compound  case  method  remark  result
Si0.5Ge0.5(100)-(2×1), with one H on each dimer atom, then modified (added HF: 0.8 per nm²)  recoil ejection of H from the surface, kick along the outward normal to the H atom, which has 1 H-Ge bond to the surface and is outermost, 1.22 nm² cell at 0 K, one trajectory after a recoil of 3.333 eV  r2SCAN molecular dynamics  -  upward displacement of the H atom at 2.26 fs 0.53 Å; upward displacement of the H atom at 5.26 fs 1.05 Å; upward displacement of the H atom at 9.73 fs 1.56 Å; upward displacement of the H atom at 16.03 fs 2.05 Å
Ti-doped orthorhombic Pbcn HfO$_{2}$ with 6.25% of cation sites doped  clamped to the polar phase's (111) plane at +3% biaxial strain, in its own lowest orientation, one quasi-random Hf30Ti2O64 cell  r2SCAN+rVV10  not checked against measurements  smallest pseudocubic lattice constant 4.977 Å; middle pseudocubic lattice parameter 5.177 Å; length of the longest pseudocubic cell edge 5.563 Å
C-substituted GaAs (F-43m, 3.12% C occupancy on the As site, 6.9×10²⁰ cm⁻³)  periodic array of neutral dopants, at the undoped r2SCAN lattice, no spin-orbit coupling  LAK on r2SCAN geometries  the same calculation in HSE06 missed its lab check  theoretical shift in bandgap energy from the undoped to the doped crystal (host-like band edges) -0.208 eV
reaction Ru(hfac)* → Ru(CF3C(O)CC(CF3)O)* + H* on Ru(0001)  hfac: hexafluoroacetylacetonate  optB88-vdW//rev-vdW-DF2  this method puts whole depositions too far uphill  reaction energy with each species adsorbed separately -0.11 eV
the fcc Cu(111) / R-3m CaSi2(11-20) junction  listed from the bottom up, matched at 12:1 surface cells, strained by up to 1.4%, each crystal's close-packed rows turned from the last one's by 1°  LAK + Landauer transport  the same calculation in r2SCAN missed its lab check on sharp joins of pure metals; an idealized interface; sensitive to the cell, as the crystal has few channels  specific resistance 7.82 fΩ m²; R̄ (incident from bottom Cu) 92.0 %; mean backscattering probability for electrons from the upper CaSi$_{2}$ 46.9 %; Landauer–Büttiker conductance per unit area 0.08880 ×10¹⁵ S/m²
tetragonal (P42/nmc) HfO2 with Al on 12.5% of the cation sites, Ce on 6.25% of the cation sites and compensating vacancies on 3.12% of the O sites  stress-free, one quasi-random Hf26Al4Ce2O62 cell  HSE06  not checked against measurements; the tetragonal cell is distorted, and is tetragonal only on average  theoretical band-gap energy (counting any defect levels) 3.99 eV
aqueous conversion of [MoO2(C2H4NO2)(OH)(H2O)] (distorted octahedral, singlet, ligand bound by 1 amine N and 1 carboxyl O) to [MoO2(C2H4NO2)(OH)] (trigonal bipyramidal, singlet, ligand bound by 1 amine N and 1 carboxyl O)  balanced by liquid water; ligand, in any protonation state: glycinate  PBE0-D3(BJ)/SMD//B3LYP-D4 with no outer waters  not checked against measurements  Gibbs energy change under standard-state conditions at 25 °C -1.9 kJ mol⁻¹
homogeneous gas-phase protolytic reaction between RhCl(CO)$_{2}$ and CH$_{3}$OH producing Rh(CH$_{3}$O)(CO)$_{2}$ and HCl  -  ωB97X-D3(BJ)  -  Rh-O distance (new bond, first product) 1.88 Å; Mayer bond order of the new Rh-O bond in the first product 0.69; Hirshfeld charge of Rh in the first product 0.31 e; distance between the newly bonded H and Cl atoms in the second product 1.28 Å; second-product Mayer bond order for the newly created H–Cl bond 0.99
gas-phase dissociative electron attachment e⁻ + Co(allyl)(CO)3 → Co(allyl)(CO)2⁻ + CO  -  B2GP-PLYP-D3(BJ)//ωB97X-D3(BJ)  not checked against measurements; the double hybrid and the other functionals disagree; spin-contaminated  thermochemical reaction threshold ΔE(0 K) 2.20 eV
4H-SiC  substitutional copper impurity at the silicon site, on the hexagonal site of Si, net spin 2 μB at charge +1 and 3 μB at charge 0  DD-r2SCAN  the spin is unsure; such values missed their lab check  reorganisation energy λ for q = +1, starting at the q = 0 equilibrium geometry 0.19 eV; S$_{HR}$ in charge state +1, from the geometry of charge state 0 2.6; effective phonon frequency ħΩ for charge state +1 in the +1/0 configuration coordinate diagram 52 meV; reorganisation energy λ for q = 0, starting at the q = +1 equilibrium geometry 0.20 eV; S$_{HR}$ in charge state 0, from the geometry of charge state +1 2.8; effective phonon frequency ħΩ for charge state 0 in the +1/0 configuration coordinate diagram 56 meV
a-InGaO (In:Ga = 1:5)  Ga atom (bonded to 6 O; 3.71 Å from the defect) at an O vacancy (charge +2; the missing O was bonded to 2 In and 2 Ga; nearest metals Ga at 2.0 Å, In at 2.4 Å, In at 3.0 Å, Ga at 3.1 Å and In at 3.3 Å)  LAK on r2SCAN geometries  such values missed their lab check; a learned potential made the glass; includes a lasting rearrangement of the glass  C_Q (e²qQ/h) of ⁷¹Ga -12.6 MHz
gas-phase negative ion formation via e⁻ + NbO$_{2}$Cl → NbO$_{2}$ + Cl⁻  -  ωB97M-V//ωB97X-D3(BJ)  not checked against measurements  thermochemical reaction threshold ΔE(0 K) 1.21 eV
freestanding monolayer 2H-MoTe$_{2}$ with N$_{2}$ at the Te site  -  rev-vdW-DF2  a lower bound, as the guest's own compounds aren't counted; not checked against measurements  formation energy in charge state 0, Mo-rich conditions, with N in equilibrium with N$_{2}$ gas 2.10 eV; formation energy in charge state 0, Te-rich conditions, with N in equilibrium with N$_{2}$ gas 2.37 eV
(0001) surface of β-Si$_{3}$N$_{4}$ with 6.0 NH$_{2}$ nm⁻² and 6.0 NH nm⁻²  etch step (*N)2SiF2 + H2O(g) → (*N)SiF2(OH) + *NH (H2O breaking the Si-N back bond; once the site has reacted with 1 HF; the site also has a dative bond to *NH2), 1.50 nm² cell  transition-state theory on RPBE//r2SCAN+rVV10  r2SCAN+rVV10 missed its lab check on barriers; a higher saddle may lie on the way  lg(r/s⁻¹) per free surface site at 25 °C, starting from the gas at a pressure of 1 Torr -18.9; lg(r/s⁻¹) per free surface site at 250 °C, starting from the gas at a pressure of 1 Torr -10.2; lg(r/s⁻¹) per free surface site at 600 °C, starting from the gas at a pressure of 1 Torr -5.5
In2O3 (Ia-3) with Tl on 6.25% of the In sites (1.9×10²¹ cm⁻³)  periodic array of neutral dopants, site beside 6 O, at the undoped r2SCAN lattice, site symmetry 2, no spin-orbit coupling  HSE06 on r2SCAN geometries  not checked against measurements; another form is close in energy, and other methods may prefer it  conduction-band velocity normalised to the undoped value, after correction for supercell folding, at the energy to which one electron per dopant would fill the band 0.98; spectral weight of the unfolded conduction band at the level corresponding to one electron per dopant 89 %; Tl-derived fraction of the conduction band (CB) at the nominal Fermi level for one electron per impurity 14 %; contribution of the replaced host atom to the conduction band before doping, at the Fermi level for one electron per dopant 3.2 %
B in place of one Ti atom 5.1 Å below the Si/Ti-terminated Ti5Si3(0001) surface  B relaxes off the site  RPBE on rescaled rev-vdW-DF2 geometries  the same calculation in rev-vdW-DF2 missed its lab check on pure metals  substitution energy of B for Ti (B referenced to gas-phase BH$_{3}$ minus 3/2 H$_{2}$, Ti to solid Ti) 2.27 eV